## Ca2Cu3O5 in Cmmm, (100) surface, 5.8 Å film
WC results
remark: doubtful
workfunction: 4.32 eV

## Ru2Ni3Al5 in Cmmm, (100) surface, 8.1 Å film
r2SCAN+rVV10 results
workfunction: 4.94 eV